First-principles data

UFeNiSi2 (P4/nmm, #129)
functional: DFT (r2SCAN)
maximum local magnetic moment: 2.00 Bohr magnetons
magnetization: 0.00 T
Fermi-level spin polarization magnitude: 0.0 %
ferromagnetic stabilization energy relative to the lowest competing magnetic order: -63.7 meV per magnetic atom

Na3Ca2Ir3O12 (P-62m, #189)
functional: DFT-PBE
maximum local magnetic moment: 0.47 Bohr magnetons
magnetization: 0.06 T
Fermi-level spin polarization magnitude: 28 %
ferromagnetic stabilization energy relative to the lowest competing magnetic order: -0.9 meV per magnetic atom

CuCl4 (P21/c)
functional: DFT (r2SCAN)
remark: the magnetic order is undecided
maximum local magnetic moment: 0.56 Bohr magnetons
magnetization: 0.09 T
ferromagnetic stabilization energy relative to the lowest competing magnetic order: 0.0 meV per magnetic atom

Ag3Ni2F7 (C2/m)
functional: r²SCAN+U
remark: the magnetic order is undecided
maximum local magnetic moment: 1.73 Bohr magnetons
magnetization: 0.30 T
ferromagnetic stabilization energy relative to the lowest competing magnetic order: 0.0 meV per magnetic atom

MnRhIr2 (P4/mmm, #123)
functional: DFT-PBE
maximum local magnetic moment: 2.54 Bohr magnetons
magnetization: 0.00 T
Fermi-level spin polarization magnitude: 0.0 %
ferromagnetic stabilization energy relative to the lowest competing magnetic order: -299 meV per magnetic atom

U2RuC2 (I4/mmm, #139)
functional: DFT (r2SCAN)
maximum local magnetic moment: 0.90 Bohr magnetons
Fermi-level spin polarization magnitude: 53 %

Y8Rh3Si9 (Pm, #6)
functional: DFT (r2SCAN)
maximum local magnetic moment: 0.08 Bohr magnetons
magnetization: 0.02 T
Fermi-level spin polarization magnitude: 0.0 %
ferromagnetic stabilization energy relative to the lowest competing magnetic order: 4 meV per magnetic atom

Tl3FeCl5 (I422, #97)
functional: r²SCAN+U+rVV10
maximum local magnetic moment: 3.49 Bohr magnetons
magnetization: 0.00 T
ferromagnetic stabilization energy relative to the lowest competing magnetic order: -1 meV per magnetic atom